DFT results

With r2SCAN, we obtain for Ag<sub>3</sub>Mo deposited on amorphous ZrO<sub>2</sub> (remark: a learned potential made the glass) a work function of the parted electrode of 4.094 eV and a unrelaxed work of separation of 0.784 J/m². With r2SCAN, we obtain for crystalline NbZrC<sub>2</sub> deposited on amorphous Al<sub>2</sub>O<sub>3</sub> (remark: a learned potential made the glass) a work function of the parted electrode of 3.366 eV and a unrelaxed work of separation of 1.312 J/m². Calculations on crystalline Rh3Ir on amorphous HfO2 with 7 O/nm² between them with r2SCAN (remark: a learned potential made the glass) yield a work function of the parted electrode of 6.269 eV and a unrelaxed work of separation of 1.349 J/m². Calculations on crystalline Mo<sub>3</sub>VC<sub>4</sub> deposited on amorphous Al<sub>2</sub>O<sub>3</sub>, with 2 O/nm² at the interface with r2SCAN (remark: a learned potential made the glass) yield a work function of the parted electrode of 4.930 eV and a unrelaxed work of separation of 2.354 J/m². Calculations on crystalline WC on amorphous HfO2 with 4.5 O/nm² between them with r2SCAN (remark: a learned potential made the glass) yield a work function of the parted electrode of 6.183 eV. With r2SCAN, we obtain for largely disordered Ag<sub>3</sub>Tl deposited on amorphous HfO<sub>2</sub> (remark: a learned potential made the glass) a work function of the parted electrode of 3.993 eV and a unrelaxed work of separation of 0.495 J/m². Calculations on largely disordered AlSc on amorphous ZrO2 with 4.5 O/nm² between them with r2SCAN (remark: a learned potential made the glass) yield a work function of the parted electrode of 3.447 eV. Calculations on crystalline W3Al on amorphous HfO2 with r2SCAN (remark: a learned potential made the glass) yield a work function of the parted electrode of 4.192 eV and a unrelaxed work of separation of 3.153 J/m². With r2SCAN, we obtain for largely disordered Mg<sub>3</sub>Pt deposited on amorphous HfO<sub>2</sub>, with 2 O/nm² at the interface (remark: a learned potential made the glass) a work function of the parted electrode of 3.598 eV and a unrelaxed work of separation of 2.885 J/m². Calculations on largely disordered PdZr deposited on amorphous Al<sub>2</sub>O<sub>3</sub>, with 4.5 O/nm² at the interface with r2SCAN (remark: a learned potential made the glass) yield a work function of the parted electrode of 4.134 eV. Calculations on crystalline NbZr deposited on amorphous HfO<sub>2</sub>, with 7 O/nm² at the interface with r2SCAN (remark: a learned potential made the glass) yield a work function of the parted electrode of 3.588 eV and a unrelaxed work of separation of 2.705 J/m². Calculations on crystalline Rh deposited on amorphous HfSiO<sub>4</sub> with r2SCAN (remark: a learned potential made the glass) yield a work function of the parted electrode of 5.107 eV and a unrelaxed work of separation of 0.931 J/m².